DFT results

Formula	Space group	System	Method	Remark	Result
monoclinic Al₇BN₈	Cm	Li at the B position (LiB), chemically ordered alloy	HSE06	-	closest lithium–nitrogen distance, charge state +4 1.93 Å; off-center distance of the Li dopant, charge state +4 1.16 Å; closest lithium–nitrogen distance, charge state 0 1.95 Å; off-center distance of the Li dopant, charge state 0 0.32 Å; closest lithium–nitrogen distance, charge state -1 2.01 Å; off-center distance of the Li dopant, charge state -1 0.26 Å
orthorhombic silicon carbodiimide nitride	Aea2	Li at the Si position (LiSi)	HSE06	this charge state isn't settled	closest lithium–nitrogen distance, charge state +3 1.85 Å; off-center distance of the Li dopant, charge state +3 2.79 Å; closest lithium–nitrogen distance, charge state -1 1.84 Å; off-center distance of the Li dopant, charge state -1 0.22 Å; closest lithium–nitrogen distance, charge state -3 1.96 Å; off-center distance of the Li dopant, charge state -3 0.23 Å